First-principles data

Crystal, System, Functional, Mean Bader net atomic charge on scandium [e], Mean Bader net atomic charge on hafnium [e], Mean Bader net atomic charge on zirconium [e], Mean Bader net atomic charge on oxygen [e]
"Pca2₁ Hf₀.₅Zr₀.₅O₂ with 6.25% Sc on cation sites, compensated by vacancies on 1.56% of O sites", "(001) film, εxx = εyy = +2%, single SQS cell (Hf₁₅Zr₁₅Sc₂O₆₃)", r2SCAN+rVV10, 2.12, 2.73, 2.69, -1.36